wurtzite ZnO (P63mc), Cu on Zn's site next to a vacancy of O, charge +2, spin 1/2, about Cs symmetry, nucleus: Zn with 4 O at 1.94 to 2.02 Å, 2.89 Å from the atom with the most spin, mean of 2 alike
functional: DD-PBE0 on HSE06 geometries
⁶⁷Zn quadrupolar coupling constant CQ: 9.47 MHz
site spin magnetisation (Voronoi-cell integration): 0.000 electrons